Formula, Space group, System, Functional, Remark, Result
α-aluminum(III) oxide, -, "La_{Al}-Mg_{Al} associate, charge 0, spin 1/2, about C1 symmetry, nucleus: O with 3 Al at 1.86 to 1.97 Å, 1 O at 2.12 Å and 1 Mg at 2.27 Å, with the most spin", PBEsol on HSE06 geometries, -, "a_iso(¹⁷O) -37.9 MHz; axial component of the ¹⁷O hyperfine tensor, (A∥ − A_iso)/2 -62.3 MHz; oxygen-17 quadrupole coupling constant (QCC) -5.05 MHz; site spin magnetisation (Voronoi-cell integration) 0.388 electrons"
baddeleyite-type hafnium(IV) oxide, -, "W_{Hf}-Y_{Hf} associate, charge -1, spin 1, about C1 symmetry, nucleus: O with 1 W at 1.99 Å, 1 Hf at 2.03 Å and 1 Y at 2.29 Å, 1.99 Å from the atom with the most spin", DD-PBE0 on HSE06 geometries, -, "a_iso(¹⁷O) 0.11 MHz; axial component of the ¹⁷O hyperfine tensor, (A∥ − A_iso)/2 -2.63 MHz; oxygen-17 quadrupole coupling constant (QCC) -2.79 MHz; site spin magnetisation (Voronoi-cell integration) 0.065 electrons"
baddeleyite (zirconium(IV) oxide), -, "Ta_{Zr}-H_{i} associate, charge -1, spin 1/2, about C1 symmetry, nucleus: O with 3 Zr at 2.09 to 2.25 Å, 1 H at 2.17 Å and 1 Ta at 2.17 Å, 2.17 Å from the atom with the most spin", PBEsol on HSE06 geometries, -, "a_iso(¹⁷O) 2.51 MHz; axial component of the ¹⁷O hyperfine tensor, (A∥ − A_iso)/2 -2.74 MHz; oxygen-17 quadrupole coupling constant (QCC) -1.52 MHz; site spin magnetisation (Voronoi-cell integration) 0.029 electrons"
beta-gallium sesquioxide, -, "Al_{Ga}-Zn_{Ga} associate, charge 0, spin 1/2, on the Ga site with 4 O at a mean 1.84 Å and the Ga site with 6 O at a mean 2.00 Å, about C1 symmetry, nucleus: O with 3 Ga at 1.86 to 2.00 Å, 2.45 Å from the atom with the most spin", r2SCAN on HSE06 geometries, in a test radical the isotropic part was over 25% off the all-electron value, "a_iso(¹⁷O) -46.0 MHz; axial component of the ¹⁷O hyperfine tensor, (A∥ − A_iso)/2 -34.9 MHz"
hafnium zirconate, Pc, "F_{O}-W_{Hf} associate, polar orthorhombic phase, Hf and Zr in alternate (001) planes, charge +1, spin 1, on the O site with 2 Hf and 1 Zr at a mean 2.11 Å, about C1 symmetry, nucleus: O with 1 W at 2.07 Å, 2 Zr at 2.14 to 2.26 Å and 1 Hf at 2.24 Å, 2.07 Å from the atom with the most spin", DFT-HSE06, -, "a_iso(¹⁷O) 0.13 MHz; axial component of the ¹⁷O hyperfine tensor, (A∥ − A_iso)/2 2.83 MHz; oxygen-17 quadrupole coupling constant (QCC) -2.54 MHz; asymmetry parameter η 0.44; site spin magnetisation (Voronoi-cell integration) 0.063 electrons; atomic p spin population ρ_p (PAW sphere) 0.018 electrons"